Simulation summary

delafossite AgAlO2 (R-3m), +4.5% shear strain between [0001] and [11-20]; r2SCANh; calculated smallest direct gap 4.088 eV
beta-Si3N4 (P63/m), -0.75% uniaxial strain along [11-20]; r2SCAN meta-GGA; mean transverse strain 0.202 %